Task: estimate the DFT-HSE06 result for KAgS [Cmcm, #63].
Answer: theoretical band gap 3.1 eV

Q: What does r2SCAN+U give for Sr2MnSi2O7 [P-421m]?
A: The theoretical density is 3.87 g/cc and the formation energy with respect to competing phases is -16 meV per atom.

Q: What does r2SCAN+rVV10 give for GdBi₃₀CrSe₄₀S₈ [P1, #1]?
A: The theoretical density is 7.00 g/cc, the formation energy with respect to competing phases is 110 meV per atom and the energy of cohesion is 3.13 eV atom⁻¹.

Task: estimate the DFT-r2SCAN result for CsLa₂Te₃ [P3̄m1, #164].
Answer: γ (most stable face and termination) 0.34 J m⁻²

Q: What does r2SCAN+rVV10 give for ThRh2As [Pna21]?
A: The magnetic moment is 0.0 μ_B/atom.

Task: estimate the DFT-r2SCAN result for LaRu₂B₂ [Fddd, #70].
Answer: E_form -0.6 eV atom⁻¹

Task: estimate the r2SCAN+U result for a (110)-oriented surface of molybdenum(IV) oxide (MoO₂) [Pbcn, #60].
Answer: γ_surf 1.2 J m⁻²

Q: What does r2SCAN+U give for Bi₂NiO₆ [P321, #150]?
A: The maximum magnetic moment on an individual atom is 1.72 μB, the net magnetization is 0.00 T and the energy gain of the FM state over the most stable alternative spin configuration is -8 meV per magnetic atom.

Q: What does DFT-r2SCAN give for Hf₂RuOs [Fm3̄m, #225]?
A: The Wulff-averaged surface energy is 2.80 J m⁻², the Wulff area fraction of the main facet family is 51 %, the Wulff shape flatness is 1, the elongation ratio of the Wulff shape is 1, the equilibrium morphology sphericity is 0.96 and the E_f of a 5 nm nanoparticle is -0.455 eV atom⁻¹.

Q: What does r2SCAN+rVV10 give for FrGaTe₂ [I4/mcm, #140]?
A: The theoretical density is 5.98 g/cc and the formation energy with respect to competing phases is 55 meV per atom.

Q: What does DFT-r2SCAN give for the (0001) surface of Mg2Ni4Ir9Cu5 [R3m]?
A: The γ_surf is 1.7 J m⁻².

Q: What does DFT (LDA) give for Nb₂OsAl₃ [P6₃/mmc, #194]?
A: The V/N is 15 Å³/atom.

Task: estimate the r2SCAN+rVV10 result for Tb₁₄As₄Se₁₅ [P1, #1].
Answer: E_form -2.1 eV atom⁻¹

Q: What does DFT-r2SCAN give for ScTaW₂C₄ [R3̄m, #166]?
A: The shear modulus is 218 GPa and the modulus of elasticity in tension is 529 GPa.

Task: estimate the DFT-HSE06 result for CuInMo₂O₈ [C2/m, #12].
Answer: theoretical minimum direct band gap 2.63 eV and bandgap calculated with spin–orbit coupling (SOC) 2.53 eV

Q: What does DFT-r2SCAN give for La₇TbBi₇IO₃₂ [P1, #1]?
A: The V/N is 15 Å³/atom.

Q: What does DFT-r2SCAN give for the (331) surface of Sc2CoRu [Fm-3m]?
A: The γ_surf is 2.0 J m⁻².

Q: What does DFT-r2SCAN give for PmAlO₃ [I4/mcm, #140] (remark: 4f moments left out)?
A: The magnetic moment is 0.0 μ_B/atom.

Q: What does DFT-r2SCAN give for TlBa₂TaNb₂O₁₀ [Pmma, #51]?
A: The magnetic moment is 0.0 μ_B/atom.

Task: estimate the DFT-r2SCAN result for Ti₃N₂Cl₂ [R3̄m, #166].
Answer: theoretical density 4.13 g/cc, formation energy with respect to competing phases 78 meV per atom, energy of cohesion 5.57 eV atom⁻¹ and density of states at the Fermi level 0.36 per eV per atom

Task: estimate the DFT-r2SCAN result for Ce₂SbO₂ [P3̄m1, #164].
Answer: compression modulus 77 GPa

Task: estimate the G0W0 with spin-orbit coupling result for PbCdO₂ [C2/c, #15].
Answer: theoretical band gap 2.6 eV

Q: What does DFT-r2SCAN give for antifluorite diberyllium carbide?
A: The theoretical density is 2.46 g/cc and the energy of cohesion is 5.35 eV atom⁻¹.
In the lab, it shows a density of 2.42 g/cm³ and a cohesive energy of 5.12 eV per atom (cubic, atomization energy from thermochemical data at 298 K).

Q: What does DFT-r2SCAN give for Ta₂CoIr₃ [I4₁md, #109]?
A: The theoretical density is 18.84 g/cc, the formation energy with respect to competing phases is -1 meV per atom, the energy of cohesion is 7.58 eV atom⁻¹ and the density of states at the Fermi level is 0.42 per eV per atom.

Q: What does DFT-HSE06 give for MgGaCrO4 [Imma]?
A: The theoretical band gap is 4.9 eV.

Task: estimate the r2SCAN+rVV10 result for BaHfN2 [P4/nmm].
Answer: magnetic moment 0.0 μ_B/atom

Task: estimate the DFT-r2SCAN result for AgPo [P6₃/mmc, #194].
Answer: shear modulus 12 GPa and modulus of elasticity in tension 33 GPa

Q: What does r2SCAN+rVV10 give for CaLaAsTe [P4/mmm]?
A: The V/N is 31 Å³/atom.

Q: What does DFT-r2SCAN give for the CuAl₂PN₄(101) surface [I4̄2m, #121]?
A: The ionization potential (IP) is 4.7 eV.

Q: What does DFT-r2SCAN give for CaIr2Be2 [C2/m]?
A: The theoretical band gap is 0.0 eV.

Task: estimate the DFT-r2SCAN result for Zr₄TiN [C2/c, #15].
Answer: theoretical band gap 0.0 eV

Task: estimate the r2SCAN+rVV10 result for LiInSeS [C2/m, #12].
Answer: E_form -1.0 eV atom⁻¹